First-principles data

We ran LAK ΔSCF on r2SCAN geometries on an O atom (of a hydroxyl; neighbours In at 2.14 Å (which has 6 O), Zn at 2.21 Å (6 O); H at 0.981 Å; 0.98 Å from the defect) at interstitial H (charge +1; as a hydroxyl; nearest metals Zn at 2.5 Å, Zn at 2.5 Å, In at 2.6 Å, In at 2.8 Å and In at 3.1 Å) in amorphous-phase InGaZnO4 (remark: a learned potential made the glass; includes a lasting rearrangement of the glass; without the cell's charged background, about 0.2 eV higher per unit of positive charge) and found that its core-level O 1s binding-energy shift (relative to its element's mean in the defect-free film) is 0.99 eV.